{"formula": "Tl₃In₃WO₁₂", "sg": "#146", "case": "Vac(O)⁰, O-rich", "xc": "DFT (r2SCAN)", "E_form [eV]": 2.03}
{"formula": "LuAcSe3", "sg": "Pnma", "xc": "r²SCAN+rVV10", "average volume per atom [Å^3/atom]": 28.5}
{"formula": "K₃In₂AlTe₆", "sg": "#140", "xc": "hybrid DFT (HSE06)", "calculated bandgap [eV]": 1.89}
{"formula": "Ba₂SrIn₂Se₆", "sg": "#12", "xc": "r²SCAN+rVV10", "formation energy [eV per atom]": -1.58}
{"formula": "NaRu4Ga2Al3", "sg": "P4/mmm", "xc": "r²SCAN+rVV10", "magnetic moment [μB/atom]": 0.00}
{"formula": "BiNbO₄", "sg": "#52", "xc": "the study of doping limits (r²SCAN, against HSE06's band edges)", "E_pin(p-type) − E_VBM [eV]": 1.38}
{"formula": "AgScInO₃(OH)", "sg": "#11", "case": "(001) face", "xc": "DFT (r2SCAN)", "ionization potential (IP) [eV]": 5.04}
{"formula": "TaBO₄", "sg": "#88", "xc": "DD-RSH-CAM with spin-orbit coupling", "calculated DD-RSH-CAM Eg(min. direct) − Eg(fundamental) [eV]": 0.18}
{"formula": "Zr₃NiCu₄", "sg": "#123", "xc": "DFT (r2SCAN)", "shear modulus [GPa]": 44, "Young's modulus E [GPa]": 118}
{"formula": "Ir3PtSn4", "sg": "R3", "xc": "DFT (r2SCAN)", "average volume per atom [Å^3/atom]": 17.9}
{"formula": "GaAl3O6", "sg": "Pc", "case": "(11-1) surface", "xc": "DFT (r2SCAN)", "specific surface energy [J m-2]": 1.84}
{"formula": "FeAsO3(SO4)", "sg": "P-3", "xc": "r²SCAN+U+rVV10", "exfoliation energy (E_exf) [meV/Å²]": 18.3}
{"formula": "orthorhombic GeS", "sg": "#62", "case": "temperature: 300, carriers: holes, doping: 19", "xc": "r²SCAN's bands with HSE06's correction to the gap (with spin-orbit coupling)", "calculated band-gap energy (incl. SOC) [eV]": 1.69, "lab value": "band gap = 1.65 eV"}
{"formula": "Mg2TeSe", "sg": "Pmmn", "xc": "r²SCAN+rVV10", "formation energy [eV per atom]": -1.20}
{"formula": "Cd(OH)Cl", "sg": "#164", "xc": "DFT (r2SCAN)", "shear modulus [GPa]": 11, "Young's modulus E [GPa]": 29}
{"formula": "K₂Li₂TiO₄ (001)", "sg": "#14", "xc": "DFT (r2SCAN)", "specific surface energy [J m-2]": 0.40}